Simulation summary

* reaction Ru(Me-amd)2(CO)2* → Ru(CH3NC(CH3)NCH2)(Me-amd)(CO)2* + H* on Ru(0001) precovered with 23.9 B per nm², 1.59 nm² cell, Me-amd: N,N'-dimethylacetamidinate: harmonic transition-state theory on RPBE//rev-vdW-DF2 (remark: the surface itself rearranges; the saddle has no imaginary mode on a rigid slab; the search may have missed a lower arrangement of the layer; may be too fast, as any rise to the separated fragments isn't counted) decadic logarithm of the forward rate coefficient in s⁻¹ at 200 °C 2.3, decadic logarithm of the forward rate coefficient in s⁻¹ at 300 °C 4.0, decadic logarithm of the forward rate coefficient in s⁻¹ at 400 °C 5.1
* reaction Ir(cod)(Cp)* + H* → Ir(cod)* + CpH* on Ir(211) precovered with 5.5 H per nm², 1.82 nm² cell, cod: 1,5-cyclooctadiene: harmonic transition-state theory on RPBE//rev-vdW-DF2 (remark: an adsorbate's ring lies on the surface, and has nearly left its metal; the barrier may be far too high, as the path may not begin at the reactant's lowest pose; the path may rise further; the barrier may be too low, as DFT didn't follow the whole path; only an estimate, as no saddle converged; may be too fast, as any rise to the separated fragments isn't counted) log10 of the forward rate constant in s⁻¹ at 200 °C, per site at unit coverages 4.3, log10 of the forward rate constant in s⁻¹ at 300 °C, per site at unit coverages 5.9, log10 of the forward rate constant in s⁻¹ at 400 °C, per site at unit coverages 7.1
* reaction Rh(C2H4)2(Cp)* → Rh(C2H4)2* + (Cp)* on Rh(111) precovered with 5.1 O per nm², supercell area of 1.57 nm²: harmonic transition-state theory on rev-vdW-DF2 (remark: this method missed its lab check on clean surfaces' barriers; only an estimate, as no saddle converged; may be too fast, as any rise to the separated fragments isn't counted) decadic logarithm of the forward rate coefficient in s⁻¹ at 200 °C 2.4, decadic logarithm of the forward rate coefficient in s⁻¹ at 300 °C 4.1, decadic logarithm of the forward rate coefficient in s⁻¹ at 400 °C 5.3
* the reaction TiCl4* + Al* → TiCl3* + AlCl* on Al-terminated γ-TiAl(110) precovered with 17.5 Al per nm², 1.37 nm² cell: harmonic transition-state theory on rev-vdW-DF2 (remark: this method missed its lab check on clean surfaces' barriers; the barrier may be too low, as DFT didn't follow the whole path; DFT didn't follow the whole path; may be too fast, as any rise to the separated fragments isn't counted) log10 of the forward rate constant in s⁻¹ at 200 °C, per site at unit coverages 10.0, log10 of the forward rate constant in s⁻¹ at 300 °C, per site at unit coverages 10.6, log10 of the forward rate constant in s⁻¹ at 400 °C, per site at unit coverages 11.0
* reaction CoCp(CO)2* → CoCp(CO)* + CO* on Co/Si-terminated CoSi(100) precovered with 15.4 H per nm², supercell area of 1.56 nm²: harmonic transition-state theory on rev-vdW-DF2 (remark: this method missed its lab check on clean surfaces' barriers; the barrier may be too high, as the path starts above the reactants' lowest state; may be too fast, as any rise to the separated fragments isn't counted) decadic logarithm of the forward rate coefficient in s⁻¹ at 200 °C 6.2, decadic logarithm of the forward rate coefficient in s⁻¹ at 300 °C 7.3, decadic logarithm of the forward rate coefficient in s⁻¹ at 400 °C 8.1, log10(reaction probability per collision from the gas) at 300 °C, site blocking by the layer ignored -0.1
* the reaction CH2N* → CH2* + N* on Mo/Si-terminated tetragonal MoSi2(110): harmonic transition-state theory on r2SCAN+rVV10//rev-vdW-DF2 (remark: the same calculation in rev-vdW-DF2 missed its lab check on barriers) decadic logarithm of the forward rate coefficient in s⁻¹ at 200 °C -0.2, decadic logarithm of the forward rate coefficient in s⁻¹ at 300 °C 2.2, decadic logarithm of the forward rate coefficient in s⁻¹ at 400 °C 3.9, log10 kb (s⁻¹ per site, unit coverages) at 300 °C -4.4
* the reaction Rh(CH2CHCH2)(CO)2* → Rh(CH2CCH2)(CO)2* + H* on Si-terminated MnP-type RhSi(011) (axes b < a < c) precovered with 3.8 N(CH3)2 per nm², 1.58 nm² cell: harmonic transition-state theory on RPBE//rev-vdW-DF2 (remark: the barrier may be too low, as DFT didn't follow the whole path; may be too fast, as any rise to the separated fragments isn't counted; the reactant is unbound in this method, so this means little) decadic logarithm of the forward rate coefficient in s⁻¹ at 200 °C -1.6, decadic logarithm of the forward rate coefficient in s⁻¹ at 300 °C 1.1, decadic logarithm of the forward rate coefficient in s⁻¹ at 400 °C 3.0
* reaction Hf(cyclo[CCHCHCHCH])CpCl2* → HfCpCl2* + cyclo[CCHCHCHCH]* on Si-terminated HfSi(210) (axes b < c < a): harmonic transition-state theory on rev-vdW-DF2 (remark: this method missed its lab check on barriers; an adsorbate's ring lies on the surface, and has nearly left its metal; no saddle was found on the path) decadic logarithm of the forward rate coefficient in s⁻¹ at 200 °C 7.1, decadic logarithm of the forward rate coefficient in s⁻¹ at 300 °C 8.3, decadic logarithm of the forward rate coefficient in s⁻¹ at 400 °C 9.2
* reaction Si₂Cl₆* → SiCl₂SiCl₃* + Cl* on Si-terminated IrSi(011) (axes b < a < c) precovered with 10.2 P per nm², supercell area of 1.57 nm²: harmonic transition-state theory on RPBE//rev-vdW-DF2 (remark: the saddle has no imaginary mode on a rigid slab; DFT didn't follow the whole path; the reactant is unbound in this method, so this means little) decadic logarithm of the forward rate coefficient in s⁻¹ at 200 °C 1.7, decadic logarithm of the forward rate coefficient in s⁻¹ at 300 °C 3.6, decadic logarithm of the forward rate coefficient in s⁻¹ at 400 °C 4.9
* transfer of a N(CH₃)₂ ligand from adsorbed Al(N(CH₃)₂)2(EtCp) to the Al-terminated NiAl(100) surface, leaving Al(N(CH₃)₂)(EtCp)*: harmonic transition-state theory on r2SCAN+rVV10//rev-vdW-DF2 (remark: the same calculation in rev-vdW-DF2 missed its lab check on barriers; an adsorbate's ring lies on the surface, and has nearly left its metal) decadic logarithm of the forward rate coefficient in s⁻¹ at 200 °C 4.4, decadic logarithm of the forward rate coefficient in s⁻¹ at 300 °C 6.0, decadic logarithm of the forward rate coefficient in s⁻¹ at 400 °C 7.1, log10 kb (s⁻¹ per site, unit coverages) at 300 °C 3.2
* reaction SiCl₄* → SiCl₃* + Cl* on Si-terminated Mo₃Si(110) precovered with 7.4 Cl per nm², supercell area of 1.35 nm²: harmonic transition-state theory on r2SCAN+rVV10//rev-vdW-DF2 (remark: the same calculation in rev-vdW-DF2 missed its lab check on clean surfaces' barriers; the layer rearranges into a higher form than its reference, and a lower one may exist; may be too fast, as any rise to the separated fragments isn't counted) decadic logarithm of the forward rate coefficient in s⁻¹ at 200 °C -8.5, decadic logarithm of the forward rate coefficient in s⁻¹ at 300 °C -5.0, decadic logarithm of the forward rate coefficient in s⁻¹ at 400 °C -2.5, log10(reaction probability per collision from the gas) at 300 °C, site blocking by the layer ignored -17.9
* reaction Ni(tmeda)Cl2* → Ni(tmeda)Cl* + Cl* on Ni/Si-terminated NiSi(111) precovered with 3.9 I per nm², 1.54 nm² cell, tmeda: tetramethylethylenediamine: harmonic transition-state theory on r2SCAN+rVV10//rev-vdW-DF2 (remark: the same calculation in rev-vdW-DF2 missed its lab check on clean surfaces' barriers; may be too fast, as any rise to the separated fragments isn't counted; may be bound too weakly, as this method favours another spin) decadic logarithm of the forward rate coefficient in s⁻¹ at 200 °C 9.5, decadic logarithm of the forward rate coefficient in s⁻¹ at 300 °C 10.0, decadic logarithm of the forward rate coefficient in s⁻¹ at 400 °C 10.4